According to rev-vdW-DF2, TaCr2S6 in P-31m (remark: doubtful: the cell and its end members may not have kept one structure) has a ΔE_mix vs. P-3m1 TaS2 and P-3m1 CrS2 of -48.44 meV atom⁻¹.